DFT results

| compound | space group | system | functional | theoretical smallest direct gap [eV] |
|---|---|---|---|---|
| Hg1 Pb2 S5 Sn2 (010) | Cm | 6.2 Å thick layer | r2SCAN | 1.040 |
| Hf1 S1 Se1 | C2/c | 2D sheet, number of layers: 1 | HSE12s | 1.616 |
| Cd1 Mg1 Te4 Zn2 (11-20) | R3m | 6.6 Å thick layer | r2SCAN | 2.321 |
| As1 Ba1 F1 Mg1 | P4/nmm | - | GW (G0W0@r2SCAN) | 2.575 |